wurtzite BN, biaxially strained by -1% in the (11$\bar{2}$0) plane / non-SCC DFTB (tight binding) / strain-induced change in total energy 2.981 meV atom⁻¹ / mean in-plane stress (negative in compression) -7.707 GPa
ordered Ta$_{0.5}$Nb$_{0.5}$PO$_5$ [Pm] / PET-OMAD-S (machine-learned potential) / atomic volume 12.7 A^3/atom
CoPdCu [P$\bar{3}$m1], biaxially strained by +0.75% in the (0001) plane / PBE / net spin moment 0.63 μ_B/atom
Ni2GeSi [P21/m], +0.8% biaxial strain in the (100) plane / RPBE / atomic volume 13.4 A^3/atom
RbNdFe$_4$As$_4$ [P4/mmm] / PBE / atomic volume 19.5 A^3/atom
Pd$_6$GeSi$_5$ [Pmm2], in the unit cell of Ni$_6$GeSi$_5$ / PBEsol / density of electronic states g(E) within roughly 0.4 eV on either side of the Fermi level 0.207 states/eV per atom
ordered Sn$_{0.6}$Si$_{0.4}$ [Cm] / SevenNet-0 (machine-learned potential) / formation enthalpy 0.14 eV per atom
NaMgHBr$_2$ [P2/m], in the unit cell of NaMgHCl$_2$ / PW91 / theoretical min. direct gap 4.286 eV